{"compound": "monoclinic C15H21BrO2", "space_group": "P2_1, No. 4", "method": "r2SCAN+rVV10", "conduction-band density-of-states effective mass [m_e]": 7.5, "effective conduction band density of states (300 K) [cm⁻³]": 5.2e+20, "energy separation to the next conduction band [eV]": 0.00, "effective mass (holes) [m_e]": 6.2, "density-of-states mass md* for holes [m_e]": 5.0, "valence-band effective DOS at 300 K [cm⁻³]": 2.8e+20}
{"compound": "triclinic CuV2O6", "space_group": "P-1, No. 2", "method": "DFT (r2SCAN)", "conduction-band density-of-states effective mass [m_e]": 6.3, "effective conduction band density of states (300 K) [cm⁻³]": 4e+20, "ΔE to next CB (same spin) [eV]": 0.90, "energy distance to the bottom of the conduction band of opposite spin [eV]": 0.94, "effective mass (holes) [m_e]": 5.1, "density-of-states mass md* for holes [m_e]": 6.2}
{"compound": "monoclinic Ra2AcNbO6", "space_group": "C2/m, No. 12", "method": "DFT (r2SCAN)", "conduction-band density-of-states effective mass [m_e]": 0.99, "effective conduction band density of states (300 K) [cm⁻³]": 2.5e+19, "energy separation to the next conduction band [eV]": 0.89, "effective mass (holes) [m_e]": 1.8, "density-of-states mass md* for holes [m_e]": 6.3, "valence-band effective DOS at 300 K [cm⁻³]": 4e+20}
{"compound": "orthorhombic Pa2O2Cl5", "space_group": "Cmmm, No. 65", "method": "r2SCAN+rVV10", "conduction-band density-of-states effective mass [m_e]": 14, "effective conduction band density of states (300 K) [cm⁻³]": 1.3e+21, "ΔE to next CB (same spin) [eV]": 0.45, "effective mass (holes) [m_e]": 35, "density-of-states mass md* for holes [m_e]": 16, "valence-band effective DOS at 300 K [cm⁻³]": 1.6e+21}